Computed values

Formula  Space group  System  Theory  Remark  Shortest Ga-Sb bond length at the Sb core [angstrom]  Largest Ga–Sb bond distance at the Sb core [angstrom]  d_Sb-Sb (Sb core) [angstrom]
Ga1 Sb1  F-43m  Shockley partial of 90° character, Burgers vector 1/6⟨112⟩, line along ⟨110⟩, glide plane (111), core structure: glide set, with the double-period reconstruction, dipole array with cores 21 Å apart  r2SCAN meta-GGA  not checked against measurements  2.60  2.78  2.91